First-principles data

| Compound | Case | Functional | Remark | Log10 of the rate of crossing the barrier in s⁻¹ (from the gas at 1 Torr, per free site, 25 °C) | Log10 of the rate of crossing the barrier in s⁻¹ (from the gas at 1 Torr, per free site, 250 °C) | Log10 of the rate of crossing the barrier in s⁻¹ (from the gas at 1 Torr, per free site, 600 °C) | Log10 of the rate constant of crossing the barrier in s⁻¹ (from the adsorbed state, 25 °C) | Log10 of the rate constant of crossing the barrier in s⁻¹ (from the adsorbed state, 250 °C) | Log10 of the rate constant of crossing the barrier in s⁻¹ (from the adsorbed state, 600 °C) |
|---|---|---|---|---|---|---|---|---|---|
| a-SiO2 with an areal fluorine density of 4.1×10¹⁴ cm⁻² | etch step (*O)3SiF + Cl2(g) → (*O)2SiClF + *OCl (Cl2 breaking the Si-O back bond), initial bond lengths at one Si site: Si–F 1.56 Å, Si–O 1.61, 1.62, 1.63 Å, cell area 1.45 nm² | transition-state theory on HSE06-D3(BJ)//r²SCAN+rVV10 | r2SCAN+rVV10 missed its lab check on barriers; a lower path may exist; a spin crossing wasn't calculated; one patch of a glass that a learned potential made; one site of one small amorphous model; the surface is metastable, as it has a lower form | -54.8 | -30.3 | -17.1 | -50.9 | -23.9 | -9.6 |